[DFT-LDA] H6Mg2Ru [Fm-3m, No. 225], at 3 GPa: electron effective mass = 0.67 m_e
[r2SCAN meta-GGA] Pb3Zn2Se2Te3 [R3m]: electron effective mass = 0.21 m_e
[r2SCAN meta-GGA] SeSnTe2Zn2 [P3m1, No. 156]: electron effective mass = 0.46 m_e
[r2SCAN+D3(BJ)-ATM] C2H6Cd [P21/c, No. 14], at 2 GPa (remark: doubtful): electron effective mass = 0.70 m_e
[r2SCAN meta-GGA] ScSbY2O6 [R3] (remark: doubtful): electron effective mass = 3.67 m_e
[r2SCAN meta-GGA] PbSe2Te3Zn4 [I-4m2, No. 119]: electron effective mass = 0.38 m_e
[r2SCAN+rVV10] SSe2 [P1, No. 1], -3.6% biaxial strain in the (001) plane: electron effective mass = 0.32 m_e
[GGA-PBEsol] corundum-type Mg4O9Ta2, +3% biaxial strain in the (11-20) plane: electron effective mass = 1.37 m_e
[r2SCAN meta-GGA] 2H-CuO2Y (remark: doubtful): electron effective mass = 0.79 m_e
[mBEEF] Cs2NaScCl6 double perovskite [Fm-3m], -1% biaxial strain in the (001) plane (remark: doubtful: the result may have an error that comes from the set-up or the analysis): electron effective mass = 3.85 m_e
[GGA-PBEsol] γ-Ge4O9Pb, +1.2% uniaxial strain along [100]: electron effective mass = 1.36 m_e
[optB86b-vdW] As2CaGe [I-42d, No. 122] (remark: doubtful: the gap is so narrow that the bands may be inverted): electron effective mass = 0.41 m_e
[GLLB-SC] CaF4H2 [Fddd, No. 70]: electron effective mass = 0.64 m_e
[rVV10] C22H12Se4 [P-1, No. 2]: electron effective mass = 2.06 m_e
[SG4] Be2Cd3Se5 [Imm2, No. 44]: electron effective mass = 0.13 m_e
[HSE06 hybrid DFT] AsO8SbSrZr [Cm, No. 8]: electron effective mass = 0.61 m_e
[HSE06 hybrid DFT] Cs3KRb2O6 [Imm2]: electron effective mass = 0.66 m_e
[GGA-PBEsol] K2S7SeSn4 [P1, No. 1], +1% biaxial strain in the (010) plane: electron effective mass = 0.81 m_e
[SCAN+rVV10] Hg2MgS3 [Cm, No. 8], Cm order: electron effective mass = 0.10 m_e
[GGA-PBEsol] AgK2Rb3Sb2 [R-3m, No. 166]: electron effective mass = 0.17 m_e
[rVV10] C2H4N2S2 [P21/c]: electron effective mass = 1.18 m_e
[GGA-PBEsol] BiCs2I6In [R3, No. 146] (remark: doubtful: the cell's symmetry or starting geometry may have kept it from a lower structure): electron effective mass = 0.12 m_e
[r2SCAN meta-GGA] F6Li2Sn [P321, No. 150], +2% biaxial strain in the (10-10) plane, other dimensions held: electron effective mass = 0.78 m_e
[HSE06 hybrid DFT] Ga2Li2Se3Te [C2, No. 5]: electron effective mass = 0.26 m_e